Calculated properties

r²SCAN+SOC gives substitutional W on the Ti site (WTi) (site 1 of 5) in titanium tantalum nitride (Ti5Ta3N4) (space group P4mm) (site fraction 1/20) a DOS within ~0.4 eV of E_F of 0.620 states/eV per atom.
DFT-HSE06 predicts that a neutral vacant Ta site (VTa) in intermetallic TaSn2 (space group I4/mcm) (calculated in a cell of 24 atoms) has a DOS within ~0.4 eV of E_F of 0.473 states/eV per atom.
DFT-PBEsol predicts that substitutional Sb on the Si site (SbSi) (site 3 of 3) in Nb2Si3C5 (space group P3m1) (with 16.7% antimony) has a DOS within ~0.4 eV of E_F of 0.285 states/eV per atom.
DFT-PBEsol predicts that zirconium germanide (Zr5Ge4) (space group P63/mcm) has a DOS within ~0.4 eV of E_F of 0.522 states/eV per atom.
DFT-HSE06 gives substitutional Mo on the vanadium site (Mo_V) in intermetallic Nb2V3Al (space group R-3m) (site fraction 1/12) a DOS within ~0.4 eV of E_F of 0.744 states/eV per atom.
r²SCAN+D3(BJ)-ATM predicts that a neutral Te vacancy (site 3 of 3) in Ba2GaTe4 (space group P21/m) (28-atom cell) (remark: doubtful) has a DOS within ~0.4 eV of E_F of 0.009 states/eV per atom.
DFT-PBEsol gives substitutional Ta on the Hf site (TaHf) in intermetallic ScHfZr2 (space group P4/mmm) (site fraction 1/8) a DOS within ~0.4 eV of E_F of 1.385 states/eV per atom.
HISS gives intermetallic MgNiIn5 (space group P4/mmm) a DOS within ~0.4 eV of E_F of 0.332 states/eV per atom.
DFT-HSE06 gives Lu substituting for Sc in ScZrSnC (space group P-3m1) (1 in 8) a DOS within ~0.4 eV of E_F of 0.329 states/eV per atom.
HISS predicts that a neutral vacant Cu site (VCu) (site 1 of 2) in intermetallic AgCu6In (space group P-6m2) (calculated in a cell of 24 atoms) has a DOS within ~0.4 eV of E_F of 0.211 states/eV per atom.
DFT-r2SCAN gives a neutral vacant Ta site (VTa) in titanium tantalum nitride (Ti3TaN) (space group Pm-3m) (calculated in a cell of 40 atoms) a DOS within ~0.4 eV of E_F of 0.672 states/eV per atom.
DFT-r2SCAN predicts that magnesium lanthanum rhodium silicide (MgLaRhSi2) (space group I-4m2) has a DOS within ~0.4 eV of E_F of 0.455 states/eV per atom.